{"compound": "Pt2La2GeAs", "space_group": "P-6m2", "method": "r²SCAN", "plasma frequency [eV]": 3.21, "rms Fermi velocity [×10⁵ m/s]": 4.28, "resistivity times mean free path [×10⁻¹⁶ Ω m²]": 22.5, "lowest plasma frequency [eV]": 2.00, "highest plasma frequency [eV]": 3.67, "resistivity times mean free path along best axis [×10⁻¹⁶ Ω m²]": 19.3}
{"compound": "AgPd3", "space_group": "Cmmm", "method": "r²SCAN", "plasma frequency [eV]": 6.17, "rms Fermi velocity [×10⁵ m/s]": 4.73, "resistivity times mean free path [×10⁻¹⁶ Ω m²]": 7.52, "lowest plasma frequency [eV]": 5.83, "highest plasma frequency [eV]": 6.61, "resistivity times mean free path along best axis [×10⁻¹⁶ Ω m²]": 6.40}
{"compound": "Ca2PtSn3", "space_group": "Cm", "method": "r²SCAN", "plasma frequency [eV]": 3.05, "rms Fermi velocity [×10⁵ m/s]": 4.61, "resistivity times mean free path [×10⁻¹⁶ Ω m²]": 27.1, "lowest plasma frequency [eV]": 2.58, "highest plasma frequency [eV]": 3.43, "resistivity times mean free path along best axis [×10⁻¹⁶ Ω m²]": 21.1}
{"compound": "MoVNb", "space_group": "I4mm", "method": "r²SCAN", "plasma frequency [eV]": 6.40, "rms Fermi velocity [×10⁵ m/s]": 4.96, "resistivity times mean free path [×10⁻¹⁶ Ω m²]": 6.49, "lowest plasma frequency [eV]": 5.29, "highest plasma frequency [eV]": 6.89, "resistivity times mean free path along best axis [×10⁻¹⁶ Ω m²]": 5.65}